Calculated properties

* cubic Y2O3 in Ia-3, nickel substituting for yttrium (NiY), charge -2, spin 1/2, on the Y site with 6 O at a mean 2.28 Å, about C1 symmetry, nucleus: Ni with 3 O at 2.01 to 2.06 Å, part of the defect and with the most spin: HSE06 (remark: transition-metal guests' couplings missed their lab check; much of the isotropic part may be the PAW potential's error; the orbital term is left out, and may be large) isotropic ⁶¹Ni hyperfine coupling a 150 MHz
* tetragonal SrTiO3, nickel substituting for titanium (NiTi), charge -2, spin 1, about C4h symmetry, nucleus: Ni with 6 O at 2.04 Å, part of the defect and with the most spin: HSE06 (remark: transition-metal guests' couplings missed their lab check; much of the isotropic part may be the PAW potential's error; some of the distortion may be the host's own; the orbital term is left out, and may be large) isotropic ⁶¹Ni hyperfine coupling a 73.0 MHz